When Al4NPAs2 (space group P-4m2) (on the lattice of Ga4NPAs2) is calculated with DFT-LDA, the calculated smallest valence-to-conduction band gap at the same k-point is 0.586 eV. When Bi2Mg2BaO8 (space group R-3) is calculated with HSE, the calculated smallest valence-to-conduction band gap at the same k-point is 2.435 eV. When Sb2Se2Te (space group R-3m) (-3% uniaxial strain along [11-20]) is calculated with vdW-DF3-opt1 (remark: doubtful: the gap is so narrow that the bands may be crossed or inverted), the calculated smallest valence-to-conduction band gap at the same k-point is 0.077 eV. When t-hafnium oxide (under uniaxial strain of +2% in the [110] direction) is calculated with GGA-PBEsol, the calculated smallest valence-to-conduction band gap at the same k-point is 4.514 eV. As measured, unstrained HfO2 (phase not stated) has a smallest direct gap of 5.9 eV. When Li2O (space group Fm-3m) (+2.4% uniaxial strain along [110], other dimensions held) is calculated with PBE0, the calculated smallest valence-to-conduction band gap at the same k-point is 7.656 eV. We ran HSE on AlCdCuS3 (space group Cm) (under biaxial strain of +2% in the (001) plane, other dimensions fixed) and found that its calculated smallest valence-to-conduction band gap at the same k-point is 1.818 eV, its ΔE vs. the undeformed cell is 7.803 meV/atom and its mean in-plane stress σ∥ (positive = tensile) is 2.880 GPa. We ran PBE0 on Cd2SiGePAs3 (space group P1) and found that its calculated smallest valence-to-conduction band gap at the same k-point is 1.852 eV. When SnMgP2O8 (space group C2/m) (-1.5% (100) biaxial strain) is calculated with DFT-LDA, the calculated smallest valence-to-conduction band gap at the same k-point is 3.107 eV. We ran evGW0@r²SCAN on SrNa2SbF (space group P4/mmm) (in the Na2SrBiF lattice) and found that its calculated smallest valence-to-conduction band gap at the same k-point is 2.274 eV. When Rb3Al2GaBi3H3 (space group R3) (+3% uniaxial strain along [1-100], other dimensions held) is calculated with DSH, the calculated smallest valence-to-conduction band gap at the same k-point is 0.822 eV. We ran GW (G0W0@r²SCAN) on AlZnAsSe (space group R3m) (-1% (0001) biaxial strain) and found that its calculated smallest valence-to-conduction band gap at the same k-point is 2.717 eV. When Pb3SnSe3Te (space group R3m) (-3% biaxial strain in the (0001) plane, other dimensions held) is calculated with mTASK, the calculated smallest valence-to-conduction band gap at the same k-point is 0.857 eV. When Ag3SO4F (space group P-43m) (under uniaxial strain of -3% in the [110] direction) is calculated with HSE, the calculated smallest valence-to-conduction band gap at the same k-point is 3.713 eV, the ΔE vs. the undeformed cell is 0.910 meV/atom and the σ (uniaxial, tension positive) is -0.701 GPa. When KIF2 (space group P63/mmc) (+3% biaxial strain in the (10-10) plane, other dimensions held) is calculated with WC, the calculated smallest valence-to-conduction band gap at the same k-point is 1.473 eV. When PbBe2SiP4 (space group I-4) (in the Be2GeSiP4 lattice) is calculated with HSE, the calculated smallest valence-to-conduction band gap at the same k-point is 1.228 eV. When Cs2SrZn2S4 (space group C2/m) is calculated with HSE, the calculated smallest valence-to-conduction band gap at the same k-point is 3.415 eV.